HSE06 hybrid DFT run on HfO2 (space group Pca21), Y on Hf's site next to Zr on Hf's site, charge +1, spin 1, about C1 symmetry, nucleus: O with 3 Hf at 2.06 to 2.30 Å and 1 O at 2.31 Å, 2.81 Å from the atom with the most spin (remark: the electron may be partly the host's own) finished: principal component of A(¹⁷O) with the smallest absolute value = 5.20 MHz, ¹⁷O HFC principal value Aii (second largest in magnitude) = 6.15 MHz, ¹⁷O principal hyperfine coupling constant (largest in magnitude) = -80.4 MHz, core-polarisation term of the isotropic ¹⁷O HFCC = 24.7 MHz
HSE06 hybrid DFT run on HfSiO4 (space group I41/amd), Al on Si's site next to La on Hf's site, charge -1, spin 1/2, about C1 symmetry, nucleus: O with 1 Al at 1.75 Å and 2 Hf at 2.05 to 2.80 Å, with the most spin finished: principal component of A(¹⁷O) with the smallest absolute value = 69.1 MHz, ¹⁷O HFC principal value Aii (second largest in magnitude) = 70.3 MHz, ¹⁷O principal hyperfine coupling constant (largest in magnitude) = -265 MHz, core-polarisation term of the isotropic ¹⁷O HFCC = 94.3 MHz
HSE06 hybrid DFT run on rutile germanium(IV) oxide (space group P42/mnm), Zn(Ge), charge 0, spin 1, about Cs symmetry, nucleus: O with 2 Ge at 1.83 Å and 1 Zn at 1.98 Å, 2.81 Å from the atom with the most spin, mean of 2 alike finished: principal component of A(¹⁷O) with the smallest absolute value = -3.23 MHz, ¹⁷O HFC principal value Aii (second largest in magnitude) = -4.71 MHz, ¹⁷O principal hyperfine coupling constant (largest in magnitude) = -20.3 MHz, core-polarisation term of the isotropic ¹⁷O HFCC = 4.99 MHz
HSE06 hybrid DFT run on HfZrO4 (space group Pc), Co on Hf's site, polar orthorhombic phase, Hf and Zr in alternate (001) planes, charge -2, spin 3/2, about C1 symmetry, nucleus: O with 1 Zr at 2.05 Å, 1 Hf at 2.07 Å and 1 Co at 2.08 Å, 2.08 Å from the atom with the most spin finished: principal component of A(¹⁷O) with the smallest absolute value = -9.36 MHz, ¹⁷O HFC principal value Aii (second largest in magnitude) = -9.92 MHz, ¹⁷O principal hyperfine coupling constant (largest in magnitude) = -16.1 MHz, core-polarisation term of the isotropic ¹⁷O HFCC = 1.21 MHz
HSE06 hybrid DFT run on beta-gallium sesquioxide (space group C2/m), Sb(Ga), charge +1, spin 1/2, on the Ga site with 6 O at a mean 2.00 Å, about Cs symmetry, nucleus: O with 3 Ga at 1.89 to 2.12 Å and 1 Sb at 2.17 Å, 2.17 Å from the atom with the most spin, mean of 2 alike (remark: this charge is never the stable one) finished: principal component of A(¹⁷O) with the smallest absolute value = -84.4 MHz, ¹⁷O HFC principal value Aii (second largest in magnitude) = -84.5 MHz, ¹⁷O principal hyperfine coupling constant (largest in magnitude) = -127 MHz, core-polarisation term of the isotropic ¹⁷O HFCC = 10.3 MHz
HSE06 hybrid DFT run on low quartz (silicon(IV) oxide), S(O)-Cu(i) complex, charge 0, spin 1/2, about C1 symmetry, nucleus: O with 2 Si at 1.62 Å, 3.21 Å from the atom with the most spin (remark: this charge is never the stable one) finished: principal component of A(¹⁷O) with the smallest absolute value = -8.11 MHz, ¹⁷O HFC principal value Aii (second largest in magnitude) = -8.21 MHz, ¹⁷O principal hyperfine coupling constant (largest in magnitude) = -10.3 MHz, core-polarisation term of the isotropic ¹⁷O HFCC = 0.25 MHz
HSE06 hybrid DFT run on magnesium monoxide (space group Fm-3m), Ga(Mg)-V(Mg) complex, charge 0, spin 1/2, about Cs symmetry, nucleus: O with 6 Mg at 2.08 to 2.14 Å, 2.94 Å from the atom with the most spin, mean of 2 alike (remark: HSE06, which gave the structure, may spread the hole too far) finished: principal component of A(¹⁷O) with the smallest absolute value = 2.73 MHz, ¹⁷O HFC principal value Aii (second largest in magnitude) = 2.76 MHz, ¹⁷O principal hyperfine coupling constant (largest in magnitude) = -11.9 MHz, core-polarisation term of the isotropic ¹⁷O HFCC = 3.90 MHz
HSE06 hybrid DFT run on rutile tin(IV) oxide (space group P42/mnm), In(Sn)-Nb(Sn) complex, charge +1, spin 1/2, about Cs symmetry, nucleus: O with 2 Sn at 2.16 to 2.18 Å and 1 In at 2.28 Å, with the most spin finished: principal component of A(¹⁷O) with the smallest absolute value = 78.6 MHz, ¹⁷O HFC principal value Aii (second largest in magnitude) = 79.8 MHz, ¹⁷O principal hyperfine coupling constant (largest in magnitude) = -314 MHz, core-polarisation term of the isotropic ¹⁷O HFCC = 113 MHz
HSE06 hybrid DFT run on m-zirconium(IV) oxide, N(O)-Y(Zr) complex, charge -1, spin 1/2, on the O site with 4 Zr at a mean 2.21 Å, about C1 symmetry, nucleus: O with 3 Zr at 2.13 to 2.24 Å and 1 Y at 2.29 Å, 2.81 Å from the atom with the most spin (remark: this charge is never the stable one) finished: principal component of A(¹⁷O) with the smallest absolute value = -1.20 MHz, ¹⁷O HFC principal value Aii (second largest in magnitude) = -1.28 MHz, ¹⁷O principal hyperfine coupling constant (largest in magnitude) = -12.1 MHz, core-polarisation term of the isotropic ¹⁷O HFCC = 2.73 MHz
HSE06 hybrid DFT run on alpha-aluminum(III) oxide, Hf(Al)-La(Al) complex, charge 0, spin 1/2, about C3 symmetry, nucleus: O with 3 Al at 1.80 to 1.94 Å and 1 La at 2.16 Å, 4.05 Å from the atom with the most spin, mean of 3 alike finished: principal component of A(¹⁷O) with the smallest absolute value = -2.15 MHz, ¹⁷O HFC principal value Aii (second largest in magnitude) = -2.18 MHz, ¹⁷O principal hyperfine coupling constant (largest in magnitude) = -4.40 MHz, core-polarisation term of the isotropic ¹⁷O HFCC = 0.25 MHz
HSE06 hybrid DFT run on cubic Y2O3 (space group Ia-3), Ca on Y's site next to a vacancy of O, charge 0, spin 1/2, on the Y site with 6 O at a mean 2.28 Å, about C1 symmetry, nucleus: O with 4 Y at 2.26 to 2.33 Å, 2.3 Å from the atom with the most spin finished: principal component of A(¹⁷O) with the smallest absolute value = -6.76 MHz, ¹⁷O HFC principal value Aii (second largest in magnitude) = -7.06 MHz, ¹⁷O principal hyperfine coupling constant (largest in magnitude) = -12.5 MHz, core-polarisation term of the isotropic ¹⁷O HFCC = 1.02 MHz
HSE06 hybrid DFT run on zirconium(IV) silicate (space group I41/amd), Al(Si)-H(i) complex, charge +1, spin 1/2, about C1 symmetry, nucleus: O with 1 Si at 1.63 Å and 2 Zr at 2.13 to 2.34 Å, 2.68 Å from the atom with the most spin finished: principal component of A(¹⁷O) with the smallest absolute value = 0.40 MHz, ¹⁷O HFC principal value Aii (second largest in magnitude) = 0.61 MHz, ¹⁷O principal hyperfine coupling constant (largest in magnitude) = -31.1 MHz, core-polarisation term of the isotropic ¹⁷O HFCC = 8.61 MHz